PET-OMAD-S (machine-learned potential) run on orthorhombic ordered BaZrAs0.5P0.5 in Imma finished: lowest optical phonon at the zone centre (negative if imaginary) = 55.94 cm⁻¹
PBEsol run on monoclinic Ti3NbB4 in Cm finished: density of states within about 0.4 eV of the Fermi level = 0.486 states/eV per atom, shear modulus (Hill average) = 201.5 GPa, Young's modulus (Hill average) = 469.2 GPa, highest zone-centre vibration of the computed cell = 739.1 cm⁻¹, energy of mixing from NbB and TiB in the Cmcm structure = -5.827 meV/atom, Poisson's ratio (Hill average) = 0.164
rev-vdW-DF2 run on trigonal Pb2CdI6 in P-31m finished: elastic constant C13 = 9.33 GPa, elastic constant C33 = 18.88 GPa, elastic constant C44 = 4.92 GPa, Poisson's ratio (Hill average) = 0.312
PBEsol run on Ru2CuAl in Pmmm finished: volume = 13 Å³/atom